TM gives Zr₂Ta₂Pt [I4/mmm, tetragonal] a calculated band gap of 0.0 eV.
DFT-LDA predicts that RbNbS₃ [Cmc2₁, orthorhombic] (remark: doubtful: the gap is so narrow that the bands may be crossed or inverted) has a calculated band gap of 0.1 eV.
rVV10 gives Sn₂PtS₅Se [P3m1, trigonal] a calculated band gap of 0.4 eV.
HSEsol gives Ti₂WRh₃ [P4/mmm, tetragonal] a calculated band gap of 0.0 eV.
DFT (PBEsol) gives HfMoC [P31m, trigonal] a calculated band gap of 0.0 eV.
MVS predicts that In2GaSb3 [P3m1] has a calculated band gap of 0.8 eV.
HSE06 hybrid DFT gives SrCd₂Sn₂ [I4/mmm, tetragonal] (fixed SrCd₂Ge₂ cell) a calculated band gap of 0.0 eV.
HSE06 hybrid DFT predicts that LaYO4 [P1] has a calculated band gap of 4.4 eV.
r2SCAN+D3(BJ) predicts that InGa3NAs3 [Pm] (+1% biaxial strain in the (010) plane) has a calculated band gap of 0.0 eV.
r2SCAN meta-GGA predicts that ordered In₂.₅Ga₀.₅PBi₂ [C2, monoclinic] (fixed In₅GaAs₂Bi₄ cell) has a calculated band gap of 0.0 eV.
revPBE0 predicts that Mg5STe4 [Imm2] has a calculated band gap of 3.6 eV.
HSE06 hybrid DFT predicts that ordered PbS₀.₂₅Se₀.₅Te₀.₂₅ [P4̄m2, tetragonal] has a calculated band gap of 1.0 eV.
HSE06 hybrid DFT predicts that ordered Sn₀.₅Ge₀.₅O [P4/nmm, tetragonal] has a calculated band gap of 1.3 eV.
HSE06 hybrid DFT gives Cs₂NaRhF₆ [Fm3̄m, cubic] (+4.5% equibiaxial strain in (001)) a calculated band gap of 4.3 eV.
HSE03 gives CoNi₂Al₃ [P3̄m1, trigonal] a calculated band gap of 0.0 eV.
HSE06 hybrid DFT predicts that Ge₂P₂Te₅ [P3̄m1, trigonal] (fixed Ge₂As₂Te₅ cell) has a calculated band gap of 0.4 eV.